DFT results

[HSE12s] Gd2CoAl4Ge2 (100) (I4/mmm), 4.1 Å film: density of states within about 0.2 eV of the Fermi level = 0.302 states/eV per atom, spin polarisation near the Fermi level = -8.94 %, largest spin moment on one atom = 7.191 μB
[BEEF-vdW] ScPd2Ga (P6_3/mmc): density of states within about 0.2 eV of the Fermi level = 0.636 states/eV per atom
[DFT (PBEsol)] Fr2RbSb (P63/mmc): density of states within about 0.2 eV of the Fermi level = 0.486 states/eV per atom, shear modulus (Hill average) = 4.92 GPa, Young's modulus (Hill average) = 12.77 GPa, elastic constant C11 = 17.62 GPa, elastic constant C12 = 9.00 GPa, elastic constant C13 = 5.07 GPa
[DFT (PBEsol)] SrAu2Ge2 (110) (P4/nmm), 4.4 Å film (remark: doubtful): density of states within about 0.2 eV of the Fermi level = 0.523 states/eV per atom